According to vdW-DF3-opt1, TiIrCuIn (space group F-43m) has an electronic DOS in a window of about ±0.2 eV centered on the Fermi energy of 0.850 states/eV per atom and an average vF of 2.884 10⁵ m/s.

According to OFR2, WTaTe4 (space group Cmm2) (lattice fixed to that of WTiTe4) has an electronic DOS in a window of about ±0.2 eV centered on the Fermi energy of 0.541 states/eV per atom.

At the r2SCAN level, ScPtSi (space group I41md) (lattice fixed to that of GdPtSi) shows an electronic DOS in a window of about ±0.2 eV centered on the Fermi energy of 0.648 states/eV per atom.

At the r2SCAN level, LaZnGe (space group P63/mmc) (on the lattice of CaZnGe) shows an electronic DOS in a window of about ±0.2 eV centered on the Fermi energy of 0.757 states/eV per atom, an isotropic shear modulus μ (Hill approximation) of 62.76 GPa, a VRH-averaged elastic modulus E of 155.5 GPa, an elastic stiffness coefficient c11 of 201.5 GPa, an elastic stiffness coefficient c12 of 48.37 GPa and an elastic stiffness coefficient c13 of 71.61 GPa.

According to PBEsol, Ti5Si3Ge2 (space group Cm) (on the lattice of Sn5Si3Ge2) has an electronic DOS in a window of about ±0.2 eV centered on the Fermi energy of 1.161 states/eV per atom.

According to r2SCAN, rock-salt HgS (space group Fm-3m) has an electronic DOS in a window of about ±0.2 eV centered on the Fermi energy of 0.431 states/eV per atom, an average vF of 5.233 10⁵ m/s, an elastic stiffness coefficient c11 of 89.47 GPa, an elastic stiffness coefficient c12 of 71.42 GPa and an elastic stiffness coefficient c44 of 25.81 GPa.

According to r2SCAN, EuNiSn3 (space group I4mm) has an electronic DOS in a window of about ±0.2 eV centered on the Fermi energy of 0.422 states/eV per atom, a spin polarisation in the vicinity of the Fermi level of 26.71 % and a maximum atom-resolved spin moment of 6.519 μ_B.

At the MS-PBEl level, NbTi2SSe5 (space group P3m1) (under biaxial strain of +2% in the (0001) plane) shows an electronic DOS in a window of about ±0.2 eV centered on the Fermi energy of 0.425 states/eV per atom.

At the PBEsol level, Zr2Mo2CN3 (space group Imm2) ([010] axis strained by +1%, remaining dimensions unchanged) shows an electronic DOS in a window of about ±0.2 eV centered on the Fermi energy of 0.431 states/eV per atom, an elastic strain energy of 2.196 meV/atom and a σ (uniaxial, tension positive) of 6.491 GPa.

According to vdW-DF2, Mn2B (space group I4/mcm) (+3% biaxial strain in (001), no Poisson relaxation) has an electronic DOS in a window of about ±0.2 eV centered on the Fermi energy of 1.066 states/eV per atom, an elastic strain energy of 31.34 meV/atom and an average in-plane normal stress (+ tensile, − compressive) of 17.16 GPa.

According to r2SCAN, SrAuO2 (space group Cmmm) has an electronic DOS in a window of about ±0.2 eV centered on the Fermi energy of 0.058 states/eV per atom.

At the r2SCAN+D3(BJ) level, hexagonal C40 TiSi2 (+2% biaxial strain in (10-10), no Poisson relaxation) shows an electronic DOS in a window of about ±0.2 eV centered on the Fermi energy of 0.377 states/eV per atom, an elastic strain energy of 14.17 meV/atom and an average in-plane normal stress (+ tensile, − compressive) of 7.977 GPa.